With DFT (r2SCAN), we obtain for the (11-20) surface of NaCd4As3 [R-3m] (6.7 Å film) a work function of 4.66 eV.

With SOGGA, we obtain for As2 O1 S1 Se1 [#12] (remark: doubtful: it includes the strain energy of another functional's geometry) an energy of mixing from As2OS2 and As2OSe2 in the C2/m structure of 0.087 meV/atom.

With HSE12s, we obtain for the Au2 Mg3 Pt1 (110) surface [#123] (6.7 Å film) (remark: doubtful: it includes the strain energy of another functional's geometry) a surface energy of 0.98 J/m².

Calculations on a neutral Al-on-Hf antisite (6-fold site) in Al1 Hf3 N2 [#194] (48-atom cell) with mTASK yield a density of states within about 0.4 eV of the Fermi level of 0.297 states/eV per atom.

With TASK, we obtain for the (100) surface of SrMoO4 [Cmcm] (7.6 Å film) an ionization potential of 7.74 eV.

With SG4, we obtain for the (010) surface of La2PtGa [P21/m] (10.8 Å film) a work function of 2.97 eV.

Calculations on a sheet of Hf3Zr2S5Se5 [Cm] (2 layers) with r2SCAN+rVV10 yield an electron affinity of 5.16 eV.

With DFT (PBEsol), we obtain for Ba2 Ca4 Sr3 [#12] a density of states within about 0.4 eV of the Fermi level of 1.459 states/eV per atom.